Calculated properties

| compound | symmetry | theory | volume [Å³/atom] |
|---|---|---|---|
| Cs$_{2}$KRbO$_{4}$Cl$_{2}$ | Cm, #8 | MACE-MPA-0 (machine-learned potential) | 30 |